Compound & Space group & Case & Theory & Remark & μ$_{p}$ in the photodiode [cm2/V·s] \\
\hline
K$_{5}$Te$_{3}$ & I4/m, no. 87 & wavelength: 850, thickness: 1500, diameter: 30, bias: 3, gap: HSE06, bands: hse06, hole mobility: 1.5 & a device simulation on DFT inputs & with an input set by hand & 1.5 \\
beta-NaFeO2-type zinc germanium nitride & - & wavelength: 355, thickness: 2000, diameter: 50, bias: 3, gap: HSE06, bands: semilocal, electron mobility: 390 & AMSET (on r2SCAN's bands) & with an input set by hand & 50.6 \\